Simulation summary

Task: estimate the r²SCAN+rVV10 result for monoclinic C$_6$H$_8$CdI$_2$N$_4$ (C2/c).
Answer: N–H nearest-neighbor distance 1.02 Å, C–H nearest-neighbor distance 1.08 Å, C–N nearest-neighbor distance 1.33 Å, Cd–N nearest-neighbor distance 2.33 Å and H–I nearest-neighbor distance 2.76 Å

Q: What does DFT (r2SCAN) give for tetragonal Ti$_4$CoRh intermetallic (P4/mmm)?
A: The ΔE$_f$ is -0.46 eV atom⁻¹.

Task: estimate the DFT (r2SCAN) result for monoclinic Cu$_2$(SeO$_3$)$_2$·H$_2$O (P2$_1$/c).
Answer: electron effective mass 8.30 m_0

Task: estimate the hybrid DFT (HSE06) result for triclinic Mn$_3$O$_4$F$_2$ (P$\bar{1}$).
Answer: maximum absolute local magnetic moment on Mn (atomic-sphere integration) 3.43 μB

Task: estimate the DFT (r2SCAN) result for tetragonal YHfTiIr$_2$ intermetallic (I$\bar{4}$m2).
Answer: ⟨V$_{Bader}$⟩(Y) 16.5 Å³, ⟨V$_{Bader}$⟩(Hf) 14.7 Å³, ⟨V$_{Bader}$⟩(Ti) 11.0 Å³ and ⟨V$_{Bader}$⟩(Ir) 30.0 Å³

Q: What does r²SCAN+rVV10 shifted to the HSE06 gap give for Cs2PuBr4F2 (C2/m)?
A: The theoretical onset energy in excess of the band gap E$_g$ is 0.23 eV, the direct-transition absorption onset at α = 10 × 10⁴ cm⁻¹ is 4.60 eV, the α$_{direct}$ at λ = 589 nm is 0.00 per μm and the ideal solar conversion efficiency of a 0.5 micron thick PV cell without phonon-assisted absorption is 8.1 %.

Q: What does DFT (r2SCAN) give for cubic silver manganese sulfide (AgMn$_2$S$_4$) (Fd$\bar{3}$m)?
A: The ⟨V$_{Bader}$⟩(Ag) is 20.8 Å³, the ⟨V$_{Bader}$⟩(Mn) is 9.9 Å³ and the ⟨V$_{Bader}$⟩(S) is 23.1 Å³.

Task: estimate the DFT (r2SCAN) result for Sr3Rh3Ga8 (Immm).
Answer: imaginary part of the dielectric constant due to interband transitions at 0.5 eV 65, imaginary part of the dielectric constant due to interband transitions at 0.75 eV 46, imaginary part of the dielectric constant due to interband transitions at 1 eV 35, imaginary part of the dielectric constant due to interband transitions at 1.25 eV 27, imaginary part of the dielectric constant due to interband transitions at 1.5 eV 23 and imaginary part of the dielectric constant due to interband transitions at 2 eV 18

Q: What does DFT (r2SCAN) give for monoclinic Sc$_7$HfZr$_4$ intermetallic (P2/m)?
A: The ΔE$_f$ is 0.03 eV atom⁻¹.

Q: What does DFT (r2SCAN) give for trigonal NbWMo intermetallic (P3m1)?
A: The EFG tensor eigenvalue V$_{zz}$ for Nb is 2.33 ×10²¹ V/m², the quadrupole asymmetry parameter for niobium is 0.00, the Nb quadrupolar coupling magnitude is 18.0 MHz, the highest-frequency Nb NQR line is 3.00 MHz, the EFG tensor eigenvalue V$_{zz}$ for W is -3.92 ×10²¹ V/m² and the quadrupole asymmetry parameter for tungsten is 0.00.

Task: estimate the r²SCAN+rVV10 result for RbLiTiCl6 (P312).
Answer: electron effective mass 11.00 m_0

Task: estimate the DFT (r2SCAN) result for trigonal NaSr$_3$Gd(PO$_4$)$_3$F (P$\bar{3}$).
Answer: E$_{hull}$ 0.0 meV atom⁻¹, crystal binding energy relative to isolated atoms 5.84 eV atom⁻¹ and density ρ 4.40 g/cm^3